Calculated properties

- 3C-SiC [F-43m], P on Si's site next to a vacancy of C, 3C polytype, charge 0, spin 1/2, about Cs symmetry, nucleus: Si with 3 C at 1.87 to 1.89 Å, with the most spin: r2SCAN on HSE06 geometries (remark: the isotropic part lacks core polarization) Si-29 contact hyperfine constant -330 MHz, b(²⁹Si) (A∥ = a + 2b) -37.1 MHz